[r²SCAN on HSE06 geometries] diamond cubic Si (No. 227), interstitial tantalum (Ta_i), charge +2, spin 3/2, about Td symmetry, nucleus: Si with 4 Si at 2.35 to 2.44 Å and 1 Ta at 2.79 Å, 2.79 Å from the atom with the most spin, mean of 6 alike (remark: sensitive to the k-mesh; the isotropic part lacks core polarization): Si-29 contact hyperfine constant = -4.62 MHz, axial spin-dipolar term b of the ²⁹Si A-tensor (A∥ = a_iso + 2b) = -4.74 MHz